Computed values

Formula, Symmetry, Case, Theory, Remark, Result
added K atom in a-AlN, -, "charge +1, mean over cells", r²SCAN, a learned potential made the glass, atoms-in-molecules charge of K at the migration TS 0.65 e; N↑ − N↓ at the saddle point of migration 0 μ_B; distance between K and the closest neighboring atom in the activated state of migration 2.28 angstrom; strain energy of the amorphous host at the migration saddle point 3.95 eV
HCO* → CH* + O* on Ru(10-15), -, -, r2SCAN+rVV10//rev-vdW-DF2, not checked against measurements, ΔE of reaction with adsorbates at infinite separation -1.07 eV
SiC, P63mc, "Zr on Si's site at the double Shockley stacking fault (6,2) on (0001), 4H polytype, Zhdanov numbers counted towards the Si face, charge 0", HSE06 on r2SCAN geometries (VASP), not checked against measurements, "E_seg (site nearest the SF plane vs. bulk k site, negative = bound) 0.223 eV; energy of segregation from the cubic site of the bulk crystal to the preferred site close to the fault (negative when bound) 0.214 eV"
C, Fd-3m, "recoiling C atom, bonded to 4 C, 184-atom cell at 0 K, kicked along [-1 -0.52 -0.09], 43° from pointing at a bonded neighbour, on a line that passes 0.8 Å from the C atom 2.4 Å ahead", r2SCAN molecular dynamics, not checked against measurements; from the kinematics of one head-on collision with a free atom, lowest Xe ion impact energy that can deliver the threshold recoil for any residual damage 122 eV; electron beam energy threshold for any lasting displacement damage 175 keV
the reaction Mo(PhEt)2* → Mo(PhEt)* + PhEt* on Mo(110) precovered with 4.6 H per nm², -, "1.75 nm² cell, PhEt: ethylbenzene", optB88-vdW//rev-vdW-DF2, "the same calculation in rev-vdW-DF2 missed its lab check on clean surfaces' barriers; the path may rise further; any barrier to entering the layer is left out; only an estimate, as no saddle converged", transition-state energy referenced to the vapour-phase reactant -0.74 eV
beta-silicon nitride, "P6_3/m, hexagonal", "interstitial rhodium atom (Rh_i), in its lowest form at each charge", DD-r2SCAN, not checked against measurements, relaxation volume of the defect with charge 0 3.1 Å^3
step from cyclo[CCCH2CHCHCCHCH]* and O* (initial state) to cyclo[CCCHCHCCHCHCH]* and OH* (final state) on the Rh(111) facet, -, -, harmonic transition-state theory on r2SCAN+rVV10//rev-vdW-DF2, the same calculation in rev-vdW-DF2 missed its lab check on barriers; the slab's lower magnetic state isn't used, "log10 of the site-normalized forward rate constant in s⁻¹ at unit coverages, 200 °C 0.9; log10 of the site-normalized forward rate constant in s⁻¹ at unit coverages, 300 °C 3.1; log10 of the site-normalized forward rate constant in s⁻¹ at unit coverages, 400 °C 4.7; lg(k_rev/s⁻¹) at 300 °C, site-normalised, unit coverages 1.2"
pristine Ir(111), -, "C atom (in CH2; bonded to 2 H, and to 2 Ir of the surface) of the adsorbed product of the step Me* → CH2* + H* (earlier: Me is adsorbed alone), coverage 0.98 per nm²", r2SCAN on r2SCAN+rVV10 geometries, the product may have lower forms, "ground-state q_Bader(C) -0.29 e; C Bader charge (core-hole state, incl. hole charge) -1.03 e; extra electrons in the adsorbate's Bader volumes with the core hole relative to the ground state (overestimate of charge transfer) 1.02"
amorphous In-Ga-Zn oxide (In:Ga:Zn = 1:1:4), -, "O atom (neighbours Zn at 1.93 Å (which has 2 O), Zn at 2.05 Å (4 O), In at 2.14 Å (5 O), In at 2.15 Å (5 O); 3.14 Å from the defect) at an O vacancy (charge 0; the missing O was bonded to 1 In and 3 Zn; nearest metals Zn at 1.5 Å, Zn at 1.7 Å, Zn at 1.8 Å, In at 2.3 Å and Zn at 3.3 Å), 1 eV broadening, energy scale calibrated to ZnO's measured peak", r2SCAN with half a core hole, such values missed their lab check; a learned potential made the glass, photon energy at which the O K-edge absorption cross section first reaches 0.25 Mb 531.42 eV; center of gravity of the O K-edge absorption from 528 to 548 eV 538.86 eV; location of the 1st of 3 maxima in the O K-edge absorption cross-section 533.4 eV; O K-edge XAS peak position (peak 2 of 3) 538.5 eV; energy of the 3rd of 3 absorption maxima at the oxygen K edge 545.4 eV
scandium trialuminide, "Pm-3m, cubic", "scandium self-interstitial (Sc_i), having pushed one Al off its site", LAK + defect scattering theory, "not checked against measurements; less reliable, as a host atom has left its site", "residual resistivity increase per at.% of defects, dilute limit 26.9 μΩ cm per at.%"
amorphous InGaZnO_x (In/Ga/Zn molar ratio 1/3/6), -, "Zn atom (neighbours O at 1.88, 1.94 and 2.04 Å; nearest metal Ga at 3.00 Å; 1.89 Å from the defect) with the most spin in its sphere at an O vacancy (charge +1; the missing O was bonded to 4 Zn; nearest metals Zn at 1.9 Å, Zn at 2.0 Å, Zn at 2.3 Å, Zn at 2.5 Å and Zn at 2.6 Å)", HSE06 on r2SCAN geometries, not checked against measurements; a learned potential made the glass; it may ionize in a larger cell; the isotropic part lacks core polarization; this form is never the stable one in HSE06, zinc-67 isotropic hyperfine constant 182 MHz; ⁶⁷Zn hyperfine principal value (smallest in magnitude) 173 MHz; ⁶⁷Zn hyperfine coupling A_yy (intermediate-magnitude principal value) 178 MHz; ⁶⁷Zn hyperfine principal value (largest in magnitude) 196 MHz
"Ru(0001) (bare) versus SiOCH, represented by methylated amorphous SiO2 with 2.8 Si–CH3 and 1.4 OH per nm²", -, "initial uptake of (2,4-dimethylpentadienyl)(ethylcyclopentadienyl)ruthenium after the inhibitor butylphosphonic acid (100 Pa; a layer with a one-molecule gap in each cell wherever it stays, which leaves SiOCH with none), precursor at 10 Pa", transition-state theory on optB88-vdW//r2SCAN+rVV10 (no better than guessing on published processes), "r2SCAN+rVV10 missed its lab check on sticking probabilities; first steps on ideal surfaces, not a film's selectivity; one patch of a glass that a learned potential made; the limits are for a further step that takes 1 s or no time; the slab may have a lower form; this approach missed its lab check on selectivity; uptake on Ru(0001) is rough; uptake on SiOCH may be too low", "minimum log10 ratio of the uptake rate on Ru(0001) to that on SiOCH at 150 °C -24.7; upper bound on log10 of the uptake-rate ratio, Ru(0001) to SiOCH, at 150 °C -23.2"
amorphous Al2O3 with 7.2×10¹⁴ OH/cm², -, "reaction O-H* + MoCl5 → O-MoCl4* + HCl at a full inhibitor layer of butyl(dimethylamino)dimethylsilane (bound by SiMe2(nBu)(NMe2) + H* → SiC6H15* + C2H7N; 2.7 per nm²), less one molecule per cell,, 1.11 nm² cell", HSE06-D3(BJ)//r2SCAN+rVV10, not checked against measurements; an unconfirmed saddle; one patch of a glass that a learned potential made; the reference layer relaxed to a lower form; the slab has a lower form, "E_TS relative to the separated reactants -0.21 eV; transition-state energy relative to the adsorbed state 1.11 eV; ΔE_TS, inhibited minus uninhibited surface, each at its best site 1.24 eV"
monoclinic zirconium oxide, -, "complex of an interstitial hydrogen atom and an interstitial hydrogen atom (H_i–H_i), charge +1, spin 1/2, about C1 symmetry, nucleus: Zr with 7 O at 2.05 to 2.29 Å, 3.32 Å from the atom with the most spin", HSE06, "hardly checked against measurements for such a metal; this charge is never the stable one; much of the isotropic part may be the PAW potential's error; the isotropic part is numerically unsure by about 3 MHz; the orbital term is left out, and may be large; the isotropic part lacks core polarization", ⁹¹Zr principal hyperfine coupling constant of smallest magnitude 6.14 MHz; A(⁹¹Zr) principal value (middle in magnitude) 9.34 MHz; A(⁹¹Zr) principal value (largest in magnitude) 11.2 MHz
c-Ge (Fd-3m) at a substitutional Ga doping level of 8.1×10²⁰ cm⁻³ (atomic fraction 1.85%), -, "periodic array of neutral dopants, at the undoped r2SCAN lattice, no spin-orbit coupling, conduction band edge taken at L", LAK on r2SCAN geometries, the same calculation in HSE06 missed its lab check, "calculated hole-induced band gap change in the pristine host (jellium model, equal carrier density) 0.004 eV; increase in the absorption threshold energy on adding the same number of holes to the undoped host in jellium 0.663 eV; hole optical mass in the jellium-doped pure host at equal carrier density 0.304 m_0; unscreened free-carrier plasma energy of the dopant-free host under p-type jellium doping to the same carrier concentration 1.92 eV"
amorphous InGaZnO4 at zero adsorbate coverage, -, "etch step (*F)2(*O)2(*OH)Zn → the surface without it + ZnF2(g) (ZnF2 leaving; once the site has reacted with 2 HF), 1.16 nm² cell", rev-vdW-DF2//r2SCAN+rVV10, not checked against measurements; one patch of a glass that a learned potential made; other bonds change too; the products lie above the transition state; the saddle covers only part of the step, "E_act 1.04 eV; max_(i<j) (E_j − E_i) along the reaction path, including desorption 2.36 eV"
a Si vacancy near the interface of HfO2/SiO2 on Si0.75Ge0.25(001) strained to Si, -, "7.3 Å into the Si0.75Ge0.25 from interface 1, the upper (001) face of Si0.75Ge0.25 against SiO2, at a site bonded to 2 Ge + 2 Si", HSE06, one site in one model; one charge is only metastable; a nearby site is lower; a lower state of another sort isn't counted; not converged with the cell's size; this method missed its lab check, "defect transition level (+2/+1) above E_V of Si0.75Ge0.25 -0.33 eV; E_c − E(+2/+1), Si0.75Ge0.25 1.24 eV; ε(+2/+1) − E_VBM, a-SiO2 3.91 eV; (+2/+1) charge transition level below the CBM of amorphous SiO2 3.56 eV; ε(+2/+1) − E_VBM, a-HfO2 3.15 eV; (+2/+1) charge transition level below the CBM of amorphous HfO2 2.40 eV"
amorphous InGaZnO_x (In/Ga/Zn molar ratio 3/2/1), -, "O atom (neighbours Ga at 1.80 Å (which has 4 O), In at 2.13 Å (6 O), In at 2.23 Å (5 O), Zn at 2.36 Å (4 O); 2.6 Å from the defect) at an O vacancy holding two H (charge 0; as two H on metals; the missing O was bonded to 2 In and 1 Zn; nearest metals In at 2.0 Å, Zn at 2.3 Å, In at 2.4 Å, Ga at 2.8 Å and Ga at 3.4 Å)", r²SCAN, such values missed their lab check; a learned potential made the glass, oxygen-17 quadrupolar coupling C_Q -3.53 MHz; η_Q 0.71
low-cristobalite SiO2(101) carrying 4.9 single (Q³) SiOH groups per 100 Å², -, "reaction O-SiH3* + NH2 → O-SiH2* + NH3 (hydrogen abstraction by a radical; following O-H* + SiH3(NiPr2) → O-SiH3* + HNiPr2; the grafted Si is bonded to one O of the surface), 1.63 nm² cell", r2SCAN+rVV10, no other adsorption site was searched, ΔZPE of adsorption prior to reaction 0.08 eV
transition state of the gas-phase reaction Ru(cymene) + Si(NH2)4 → RuH(NHSi(NH2)3)(cymene), -, singlet path; second reactant: a molecular model of an amino group; surface modeled: silicon nitride; cymene: p-cymene, ωB97X-D3(BJ), "another of the model's groups binds in the highest saddle, which may lie too low", abs(ν_imag) 1218 cm-1; r_Ru–Si (extra reactant–reactant bond) 2.70 angstrom; Ru-Si Mayer bond order (extra bond between the reactants) 0.13; r_Ru–N (extra reactant–reactant bond) 2.19 angstrom; Ru-N Mayer bond order (extra bond between the reactants) 0.43; Hirshfeld charge of the first reactant fragment 0.06 e
amorphous In2O3, -, "O atom (bonded to 4 In; 2.93 Å from the defect) at interstitial H (charge -1; as H on metal; nearest metals In at 2.0 Å, In at 2.0 Å, In at 2.6 Å, In at 2.8 Å and In at 3.4 Å)", LAK on r2SCAN geometries, such values missed their lab check; a learned potential made the glass; usually not the lowest form at this charge, oxygen-17 quadrupolar coupling C_Q -2.28 MHz
amorphous InGaZnO_x (In/Ga/Zn molar ratio 2/1/1), -, "In atom (neighbours O at 2.07, 2.08, 2.11, 2.16 and 2.24 Å; nearest metal Zn at 3.12 Å; 3.38 Å from the defect) at interstitial H (charge 0; as H on metal; nearest metals In at 1.9 Å, Ga at 2.5 Å, In at 3.0 Å, Zn at 3.2 Å and In at 3.3 Å)", HSE06 on r2SCAN geometries, a learned potential made the glass; the structure isn't a minimum in HSE06; this method's Ga and In couplings were 30 to 70% too small in two measured radicals; the isotropic part lacks core polarization; this form is never the stable one in HSE06, ¹¹⁵In Fermi contact hyperfine coupling -38.0 MHz; smallest-magnitude eigenvalue of the In-115 hyperfine matrix -37.4 MHz; principal ¹¹⁵In hyperfine coupling constant of intermediate magnitude -38.3 MHz; ¹¹⁵In hyperfine coupling tensor principal component (largest in magnitude) -38.4 MHz
first transition state in the aqueous cleavage of the Si-C bond of Si(OH)3-CH3 (a cluster model of a low-k organosilicate) by acid hydrolysis with H3O⁺, -, "3 further explicit waters, etchant at 1 mol/L, dissociative path; at this point: Si-C breaks and H transfer", ωB97M-V/SMD//B3LYP-D4, -, bond order (Wiberg) of the Si–C linkage to the departing fragment 0.44; central Si atomic charge (IAO) 1.93 e; charge of the departing C atom in the intrinsic atomic orbital basis -0.92 e
neutral S atom interacting with a neutral Y atom in vacuum, -, "lowest electronic state found, relative to the separate atoms", scalar-relativistic ωB97M-V, not checked against measurements, interaction potential at an internuclear distance of 0.2 Å 11390.5 eV; interaction potential at an internuclear distance of 0.25 Å 6975.1 eV; interaction potential at an internuclear distance of 0.3 Å 4552.7 eV; interaction potential at an internuclear distance of 0.35 Å 3148.5 eV; interaction potential at an internuclear distance of 0.4 Å 2274.8 eV; interaction potential at an internuclear distance of 0.45 Å 1653.8 eV